Simulation summary

[r2SCAN] Cu₂HgSnS₂Te₂ in C2: energy of formation = -0.27 eV/atom